rhombohedral PbCsF$_3$; LAK; hole eff. mass (directional harmonic avg.) 0.733 m_e
β-tridymite SiO$_2$ (space group P6$_3$/mmc, No. 194); PBEsol+D3 (remark: doubtful); hole eff. mass (directional harmonic avg.) 1.427 m_e
SbS$_2$ (space group C2/m, No. 12), +3% biaxial strain in the (001) plane, other dimensions held; r²SCAN+D3(BJ); hole eff. mass (directional harmonic avg.) 0.500 m_e; energy difference ΔE with respect to the unstrained lattice 14.90 meV atom⁻¹; half-trace of the in-plane stress tensor (compression negative) 3.223 GPa
LiNbO2 (space group P63/mmc), -3.6% uniaxial strain along [11-20], other dimensions held; r²SCAN; hole eff. mass (directional harmonic avg.) 0.717 m_e; energy difference ΔE with respect to the unstrained lattice 19.55 meV atom⁻¹; applied uniaxial stress (σ > 0 for tension) -18.44 GPa
Al$_5$GaP$_4$Sb$_2$ (space group Cm, No. 8), on the lattice of GaAl5P4As2; r²SCAN; hole eff. mass (directional harmonic avg.) 0.339 m_e
SnO (space group Pmn2$_1$, No. 31), -1.5% biaxial strain in the (100) plane; r²SCAN+D3(BJ); hole eff. mass (directional harmonic avg.) 0.737 m_e
InAl7As7P (space group Cm), +3% biaxial strain in the (100) plane; r²SCAN; hole eff. mass (directional harmonic avg.) 0.259 m_e; energy difference ΔE with respect to the unstrained lattice 20.75 meV atom⁻¹; half-trace of the in-plane stress tensor (compression negative) 4.579 GPa
ordered Mg$_{0.4}$Cd$_{0.6}$S$_{0.8}$Te$_{0.2}$ (space group R3m, No. 160); r²SCAN; hole eff. mass (directional harmonic avg.) 0.485 m_e
SnTiPb$_2$O$_6$ (space group Pmm2, No. 25); LDA+U (remark: doubtful); hole eff. mass (directional harmonic avg.) 0.555 m_e
wurtzite MgO (space group P63mc); GGA-PBEsol; hole eff. mass (directional harmonic avg.) 0.987 m_e
chalcopyrite AgGaS2 (space group I-42d), +1.6% biaxial strain in the (100) plane; GLLB-SC; hole eff. mass (directional harmonic avg.) 0.555 m_e
bismuthinite (Bi$_2$S$_3$) (space group Pnma, No. 62), -1.5% biaxial strain in the (100) plane; r²SCAN+D3(BJ); hole eff. mass (directional harmonic avg.) 2.397 m_e; energy difference ΔE with respect to the unstrained lattice 3.457 meV atom⁻¹; half-trace of the in-plane stress tensor (compression negative) -1.459 GPa
CsLaSeTe (space group R3m, No. 160); WC; hole eff. mass (directional harmonic avg.) 0.566 m_e
BiTeF (space group P3m1, No. 156); TASK; hole eff. mass (directional harmonic avg.) 0.521 m_e; median photon energy hν for optical transitions 4.481 eV
AlB$_2$N$_3$ (space group Cm, No. 8); GLLB-SC (remark: doubtful); hole eff. mass (directional harmonic avg.) 1.102 m_e
ordered Hg$_{0.25}$Cd$_{0.75}$S$_{0.875}$Se$_{0.125}$ (space group P3m1, No. 156); WC; hole eff. mass (directional harmonic avg.) 0.267 m_e